| Compound | Case | Theory | Shortest Zr–O bond length [Å] | Longest Zr-O bond distance [Å] | Surface–adsorbate Zr–N bond length [Å] |
|---|---|---|---|---|---|
| bare monoclinic ZrO2(-111) | surface Zr atom (bonded to 6 O, and to N of the adsorbate; 0.9 Å below the adsorbate-free surface's top heavy atom; one of 2 alike) beside intact adsorbed Sn(NMe2)4, coverage 0.75 per nm² | r2SCAN+rVV10 | 2.08 | 2.37 | 2.31 |